According to HSE06@PBE, GaB2N2P in I-4m2, #119 (biaxially strained by -1.2% in the (001) plane) has a calculated band gap of 1.81 eV. According to HSE06, tetragonal FeSi2 (biaxially strained by -0.8% in the (001) plane) has a density of states within about 0.2 eV of the Fermi level of 0.302 states/eV per atom, a mean Fermi velocity of 3.113 10⁵ m/s, an energy relative to the unstrained cell of 2.217 meV/atom and a mean in-plane stress, positive in tension of -3.866 GPa. According to HSE06, sodium gallium oxide (NaGaO2) in I-42d, #122 (biaxially strained by -3% in the (100) plane) has a calculated band gap of 4.59 eV. At the PBEsol level, In3Ga3Sb5P in Cm, #8 shows a shear modulus (Hill average) of 25.12 GPa, a Young's modulus (Hill average) of 64.32 GPa, a highest zone-centre vibration of the computed cell of 315.2 cm⁻¹, an energy of mixing from InGaP2 and InGaSb2 in the Cm structure of 33.27 meV/atom, a Poisson's ratio (Hill average) of 0.280 and a Vickers hardness (empirical estimate) of 3.794 GPa. According to HSE06, 3R-ScCuO2 (biaxially strained by +0.5% in the (11-20) plane) (remark: without LO-TO splitting) has a highest zone-center phonon of 692 cm⁻¹. At the PBEsol level, Sr2Ag2SiGe in P4mm, #99 shows a bulk modulus of 50 GPa. At the BEEF-vdW level, AgIn2Au in I4mm shows a density of states within about 0.2 eV of the Fermi level of 0.320 states/eV per atom and a mean Fermi velocity of 9.771 10⁵ m/s. According to PET-OMat-S (machine-learned potential), Ir2ZnAl in P4/mmm has an elastic constant C44 of 117.4 GPa, a Poisson's ratio (Hill average) of 0.289, a longitudinal speed of sound in a polycrystal of 4.934 km/s, a transverse speed of sound in a polycrystal of 2.686 km/s and an elastic Debye temperature of 371.7 K.